DFT results

| crystal | symmetry | system | theory | WF [eV] |
|---|---|---|---|---|
| Ca4ScZn5 | P4/mmm | (100) surface, ending in 3 Zn (out of 5 Zn) over Ca4Sc | DFT-r2SCAN | 3.84 |
| Sc10Ge6C | P-31m | (0001) surface, ending in half a plane of Sc over 3 Ge | DFT-r2SCAN | 2.80 |
| L21 Au2CeIn (100) | - | CeIn termination above 2 Au | DFT-r2SCAN | 3.15 |
| TaV$_{2}$O$_{6}$(001) slab | #136 | VO$_{2}$-terminated, with TaO$_{2}$ beneath | DFT-r2SCAN | 4.27 |
| antiperovskite Fe$_{3}$RhN(100) slab | - | FeRh-terminated, with Fe$_{2}$N beneath | DFT-r2SCAN | 4.49 |
| NaYbS$_{2}$(0001) slab | #166 | terminated by half a plane of Na, with S beneath | DFT-r2SCAN | 3.16 |
| In2Cr3O8 | C2/m | (100) surface, ending in In over 2 O | DFT-r2SCAN | 4.57 |
| SrHgSn(0001) slab | #186 | Hg-terminated, with Sn beneath | DFT-r2SCAN | 4.39 |